Calculated properties

| compound | system | functional | remark | result |
|---|---|---|---|---|
| amorphous 2:1:2 indium-gallium-zinc oxide | Ga atom (bonded to 4 O; 3.15 Å from the defect) at interstitial H (charge -1; as a hydroxyl; nearest metals Zn at 2.4 Å, In at 2.5 Å, Zn at 2.6 Å, Zn at 3.0 Å and In at 3.0 Å) | LAK on r2SCAN geometries | such values missed their lab check; a learned potential made the glass; it may ionize in a larger cell; metals trap two of the electrons, and in HSE06 such forms are almost never as stable as charge +1; includes a lasting rearrangement of the glass | C_Q (e²qQ/h) of ⁷¹Ga -17.1 MHz |
| isolated Co atom adsorbed on 1L-WSe2 at +1.5% biaxial strain | - | rev-vdW-DF2 | the same calculation in r2SCAN+rVV10 missed its lab check on barriers; the adatom is metastable, as it's lower once it enters or rearranges the surface; it may sink or react before it hops | Ea for hopping along the fast-diffusion direction 0.920 eV |
| COOH on acac-precovered Ir(211) (1.6 acac/nm²) | 1.82 nm² cell, acac: acetylacetonate | RPBE//rev-vdW-DF2 | the same calculation in rev-vdW-DF2 missed its lab check on clean surfaces; the layer has a lower arrangement that the search missed; the search may have missed a lower arrangement of the layer | formation energy w.r.t. H2O(g) + CH4(g) + H2(g) 1.27 eV |
| the reaction AlH(CH3)2* → Al(CH3)2* + H* on Al-terminated Al3Ti(110) precovered with 10.0 Cl per nm² | 1.4 nm² cell | r2SCAN+rVV10//rev-vdW-DF2 | the same calculation in rev-vdW-DF2 missed its lab check on clean surfaces' barriers; the surface itself rearranges; an adsorbed state may be short-lived; the layer has a lower arrangement that the search missed; the barrier may be far too high, as the path may not begin at the reactant's lowest pose; the saddle has no imaginary mode on a rigid slab; may include a further rebuilding of the surface | activation energy from the adsorbed reactant 0.58 eV |